Calculated properties

DFT (r2SCAN) gives orthorhombic hafnium antimonide (Hf$_2$Sb) in No. 58 a D$_{calc}$ of 11.87 g/cm³, an energy relative to competing phases of -7 meV per atom, an E$_{coh}$ per atom of 5.66 eV per atom and a density of states at the Fermi level of 0.53 per eV per atom.

DFT (r2SCAN) gives monoclinic Zn$_2$GeO$_3$ in No. 15 a volume per atom of 13.8 Å³/atom.

DFT (r2SCAN) gives hexagonal CaAl$_4$As$_4$S in No. 186 a volume per atom of 23.1 Å³/atom.

diffusion Monte Carlo on cohesion (with LDA's fixed nodes) gives Sb2O5 in C2/c a cohesive energy E$_{coh}$ from diffusion quantum Monte Carlo of 4.24 eV per atom. In the lab, it shows a cohesive energy of 4.2 eV per atom.